Calculated properties

compound	symmetry	method	net moment [μB/atom]
Ga1 Ge2 Sb1 Ti2	Cmcm, no. 63	r2SCAN	0.00
S2 Ta3	Aem2, no. 39	r2SCAN+rVV10	0.00
Ba2 Ni7 S2 Sb8 Sc8	P-4m2, no. 115	r2SCAN	0.00
Ge3 La1 Ni3	C2/m, no. 12	r2SCAN	0.00
C3 Ti4	Pm-3m, no. 221	r2SCAN	0.00
C1 In1 Sb1 Zr2	R3m, no. 160	r2SCAN	0.00
Pb1 Se2 Sr1	I4_1/amd, no. 141	r2SCAN+rVV10	0.00
As30 Ba1 Cs1 La32	P422, no. 89	r2SCAN	0.00
NaLa(O2)2	I41/amd	r2SCAN	0.00
Ca2 Na1 O10 Ta3	P2_1, no. 4	r2SCAN	0.00
Ge7 Ir2 Ru1	I4/mmm, no. 139	r2SCAN	0.00
Ca1 Li2 O2	P-3m1, no. 164	r2SCAN	0.00
Li13 N7 Zn4	R-3m, no. 166	r2SCAN	0.00
Zr5Mo2Ge2C6	P63/mmc	LDA	0.00
Al3 P2 Sb1	Cmc2_1, no. 36	r2SCAN+rVV10	0.00
C5 Ce2 Ta4	C2/m, no. 12	r2SCAN	0.00